Calculated properties

Formula, System, Method, Remark, Harmonic vibrational frequency [cm⁻¹], Harmonic frequency ω of the deuterated analog (D for H) [cm⁻¹]
α-cristobalite SiO2(101) with a single-silanol density of 4.9 nm⁻², "band of the O-H stretch of weakly hydrogen-bonded OH bonded to Si (the lower in wavenumber of 2 such; one mode per cell) at the reacting site before the step Ga-O-H* + HfCl4 → Ga-O-HfCl3* + HCl (earlier: GaMe3 binds at O-H and loses Me as CH4, then H2O replaces the grafted group's Me with OH, releasing CH4 (twice)), 1.6 nm² supercell", r2SCAN+rVV10, such values missed their lab check in r2SCAN+rVV10, 3724, 2713